Within PBEsol, Mg15Hf48FeN16 (Fmm2) is found to have a G of 74 GPa and a Young's modulus (Y) of 185 GPa.
Li4CrO5 (C2/c) was studied in r²SCAN, where its G equals 40 GPa and its Young's modulus (Y) equals 104 GPa.
tetragonal ordered Ba0.25Sr0.75TiO3 (P4/mmm, tetragonal) was studied in r²SCAN+U, where its G equals 119 GPa and its Young's modulus (Y) equals 293 GPa.
MoAlGe (Fdd2) was studied in r²SCAN, where its G equals 108 GPa and its Young's modulus (Y) equals 269 GPa.
Sc2TiN3 (C2/m) was studied in r²SCAN, where its G equals 185 GPa and its Young's modulus (Y) equals 442 GPa.
Within r²SCAN, Gd2Tl3Sn3 (Pmmm) is found to have a G of 17 GPa and a Young's modulus (Y) of 47 GPa.
Within r²SCAN+rVV10, trigonal ordered MoSe0.5S1.5 (P3m1, trigonal) is found to have a G of 39 GPa and a Young's modulus (Y) of 94 GPa.
Eu2AuPb (P4/mmm) was studied in r²SCAN, where its G equals 23 GPa and its Young's modulus (Y) equals 59 GPa.
hexagonal Sn5W8O22 (P6_3/m, hexagonal) was studied in r²SCAN, where its G equals 40 GPa and its Young's modulus (Y) equals 102 GPa.
Within r²SCAN+rVV10, monoclinic Sc2NiGe (P2_1/m, monoclinic) is found to have a G of 43 GPa and a Young's modulus (Y) of 112 GPa.
orthorhombic Pr(CN2)F (Cmcm, orthorhombic) was studied in r²SCAN+rVV10, where its G equals 48 GPa and its Young's modulus (Y) equals 128 GPa.
Within r²SCAN, InAl7Ta16O48 (Fmmm) is found to have a G of 124 GPa and a Young's modulus (Y) of 319 GPa.
monoclinic lanthanum tantalate (C2/c, monoclinic) was studied in r²SCAN, where its G equals 60 GPa and its Young's modulus (Y) equals 157 GPa.
Within LDA, Ti5VC6 (C2/m) is found to have a G of 209 GPa and a Young's modulus (Y) of 507 GPa.
rhombohedral tungsten trioxide (R3c, rhombohedral) was studied in r²SCAN+rVV10, where its G equals 36 GPa and its Young's modulus (Y) equals 85 GPa.
Within r²SCAN, monoclinic Ag3PdF6 (P2_1/c, monoclinic) is found to have a G of 9 GPa and a Young's modulus (Y) of 25 GPa.
rhombohedral Zn2ScSbO6 (R3, rhombohedral) was studied in r²SCAN, where its G equals 84 GPa and its Young's modulus (Y) equals 219 GPa.
Within r²SCAN, tetragonal LiAgMgI4 (I-4, tetragonal) is found to have a G of 6 GPa and a Young's modulus (Y) of 15 GPa.
Within r²SCAN, NdTe3 (Cmcm) is found to have a G of 19 GPa and a Young's modulus (Y) of 48 GPa.
tetragonal ordered Hg0.5Cd0.5S (P-4m2, tetragonal) was studied in r²SCAN+rVV10, where its G equals 14 GPa and its Young's modulus (Y) equals 40 GPa.
Within r²SCAN+rVV10, tetragonal molybdenum disilicide is found to have a G of 199 GPa and a Young's modulus (Y) of 460 GPa. Experimentally, it has a shear modulus of 191 GPa and a Young's modulus of 407 GPa (ceramic, sintered).
Within LDA, trigonal Hf6C (P-31m, trigonal) is found to have a G of 70 GPa and a Young's modulus (Y) of 178 GPa.
anti-B-sesquioxide-type magnesium nitride was studied in r²SCAN, where its G equals 76.9 GPa and its Young's modulus (Y) equals 191 GPa.
Within r²SCAN, InSb3Se6 (P21/m) is found to have a G of 13 GPa and a Young's modulus (Y) of 31 GPa.